{"formula": "lanthanum scandium gallium oxide (La4ScGa3O12)", "sg": "P-1, #2", "xc": "DFT-PBEsol", "bulk modulus [GPa]": 170}
{"formula": "ZrTaGeSn", "sg": "P3m1, #156", "xc": "AM05", "density of states within about 0.4 eV of the Fermi level [states/eV per atom]": 0.533}
{"formula": "Co2BiAsS2", "sg": "P21, #4", "case": "keeping the Ir2BiAsS2 lattice", "xc": "DD-RSH-CAM", "computed band gap [eV]": 1.20}
{"formula": "CdZn3Se2Te2", "sg": "R3m, #160", "xc": "SevenNet-0 (machine-learned potential)", "lowest optical phonon at the zone centre (negative if imaginary) [cm⁻¹]": -66.75}
{"formula": "HgSiSe", "sg": "P21/m, #11", "xc": "DFT-PBEsol", "mean distance from the Si site to its 6 nearest neighbours [Å]": 2.653}
{"formula": "C10H6S2", "sg": "P-1, #2", "case": "under an applied pressure of 1 GPa", "xc": "SCC-DFTB+LJ (tight binding)", "computed band gap [eV]": 2.74}
{"formula": "Y-Co-In-Ga compound Y4Co4InGa", "sg": "C2, #5", "case": "spin polarization neglected", "xc": "HISS", "computed band gap [eV]": 0.00}
{"formula": "Cs4Na2SbP", "sg": "P-6m2", "xc": "DFT-PBEsol", "volume [Å³/atom]": 40.1}
{"formula": "TaNb2W4Ti", "sg": "R-3m", "xc": "DFT-r2SCAN", "density of states within about 0.2 eV of the Fermi level [states/eV per atom]": 0.852, "shear modulus (Hill average) [GPa]": 73.41, "Young's modulus (Hill average) [GPa]": 199.3, "elastic constant C11 [GPa]": 326.5, "elastic constant C12 [GPa]": 192.6, "elastic constant C13 [GPa]": 186.8}
{"formula": "BTe", "sg": "Fmm2, #42", "xc": "HSEsol", "onset of strong absorption (10 per μm) [eV]": 3.495, "reflectance at 589 nm [%]": 25.55, "refractive index at 589 nm": 3.044, "extinction coefficient at 589 nm": 0.000, "refractive index at 193 nm": 2.298, "extinction coefficient at 193 nm": 2.573}
{"formula": "tungsten titanium molybdenum selenide (WTiMo2Se8)", "sg": "Imm2, #44", "xc": "DFT (LDA)", "density of states within about 0.4 eV of the Fermi level [states/eV per atom]": 0.343}
{"formula": "C8H7ClO2Ru", "sg": "P-1, #2", "case": "under an applied pressure of 4 GPa", "xc": "r²SCAN+rVV10", "volume [Å³/atom]": 9.4}
{"formula": "Ir-Pt-Ni compound Ir3Pt2Ni", "sg": "C2/m, #12", "xc": "WC", "density of states within about 0.2 eV of the Fermi level [states/eV per atom]": 1.359}
{"formula": "C8H10ClNO", "sg": "P-1, #2", "xc": "rVV10", "electron effective mass [m_e]": 3.00}
{"formula": "Ti-Mn-Fe compound Ti4Mn3Fe", "sg": "P4/mmm, #123", "case": "(100) biaxial strain, ε = +3%", "xc": "DFT-r2SCAN", "lattice constant c [Å]": 12.21, "density [g/cm³]": 6.352, "mean distance to the nearest neighbour [Å]": 2.596, "shortest distance from Mn to its first shell of neighbours [Å]": 2.592, "longest distance from Mn to its first shell of neighbours [Å]": 2.604, "strain normal to the (100) plane [%]": -1.833}
{"formula": "Y-Zr-Rh compound Y3ZrRh4", "sg": "P4/mmm, #123", "case": "(001) biaxial strain, ε = -1%", "xc": "DFT-r2SCAN", "lattice constant a [Å]": 3.316, "lattice constant c [Å]": 13.97, "density [g/cm³]": 8.316, "mean distance to the nearest neighbour [Å]": 2.876, "shortest distance from Y to its first shell of neighbours [Å]": 2.915, "longest distance from Y to its first shell of neighbours [Å]": 3.521}
{"formula": "Bi2OSe2", "sg": "P4/nmm, #129", "case": "under an applied pressure of 2 GPa", "xc": "r²SCAN+D3(BJ)", "hole mass (harmonic mean over directions) [m_e]": 0.171}
{"formula": "hafnium zirconium vanadium nitride (Hf3Zr2VN6)", "sg": "P3m1, #156", "case": "+2% biaxial strain parallel to (0001), zero out-of-plane strain", "xc": "DFT-HSE06", "computed band gap [eV]": 0.00}
{"formula": "cobalt nickel boride (CoNi7B4)", "sg": "Amm2, #38", "case": "uniaxial strain ∥ [001]: -1%", "xc": "DFT-r2SCAN", "magnetic moment [μB/atom]": 0.13}
{"formula": "Pt3SSe2Te3", "sg": "P3m1, #156", "xc": "SCAN", "density of states within about 0.2 eV of the Fermi level [states/eV per atom]": 0.270}
{"formula": "Zr-Ta-Ti-Sn compound ZrTa2Ti3Sn3", "sg": "Amm2, #38", "xc": "PET-MAD-S 1.6 (machine-learned potential)", "shear modulus (Hill average) [GPa]": 44.77, "Young's modulus (Hill average) [GPa]": 119.9, "Poisson's ratio (Hill average)": 0.339, "longitudinal speed of sound in a polycrystal [km/s]": 4.523, "transverse speed of sound in a polycrystal [km/s]": 2.233, "elastic Debye temperature [K]": 276.9}
{"formula": "Fe-Zn-Ga compound Fe4ZnGa3", "sg": "R-3m, #166", "case": "uniaxial strain ∥ [1-100]: -1.6%", "xc": "DFT-HSE06", "density of states within about 0.2 eV of the Fermi level [states/eV per atom]": 0.247, "spin polarisation near the Fermi level [%]": -25.61, "largest spin moment on one atom [μB]": 2.675}
{"formula": "copper tin antimonide (CuSn2Sb3)", "sg": "Cc, #9", "case": "under an applied pressure of 4 GPa", "xc": "N12", "density of states within about 0.4 eV of the Fermi level [states/eV per atom]": 0.138}
{"formula": "MgAu2SiSe4", "sg": "I-42m, #121", "xc": "mBEEF", "formation energy [eV/atom]": -0.41}